DFT results

rVV10 run on Xe (space group P6₃/mmc) (remark: doubtful: two programs disagree under rVV10) finished: atomic volume = 54 Å³ per atom